- GdAlO3 perovskite (space group Pnma), temperature: 300, grain: 20: r2SCAN meta-GGA (remark: without scattering by spins) lattice contribution to the thermal conductivity at 300 K, maximized over direction (Boltzmann equation, r2SCAN functional) 11.03 W/(m K), direction-averaged phonon thermal conductivity of the isotopically pure crystal at 300 K from the Boltzmann transport equation with r2SCAN 10.00 W/(m K), BTE-calculated LTC along the a axis at 300 K using r2SCAN 8.69 W/(m K), lattice thermal conductivity along the b axis at 300 K (BTE, r2SCAN) 10.02 W/(m K), c-axis lattice thermal conductivity at 300 K from the Boltzmann transport equation with r2SCAN 11.03 W/(m K)
- ZnAlAsSe (space group No. 160): r2SCAN meta-GGA lattice contribution to the thermal conductivity at 300 K, maximized over direction (Boltzmann equation, r2SCAN functional) 19.25 W/(m K), increase in κL from natural abundance to isotopically pure at 300 K in r2SCAN 4.52 %
- spinel HgAl2S4: r2SCAN+rVV10 lattice contribution to the thermal conductivity at 300 K, maximized over direction (Boltzmann equation, r2SCAN functional) 3.84 W/(m K)
- Bi4MgTe7 (space group No. 164): r2SCAN+rVV10 lattice contribution to the thermal conductivity at 300 K, maximized over direction (Boltzmann equation, r2SCAN functional) 1.81 W/(m K)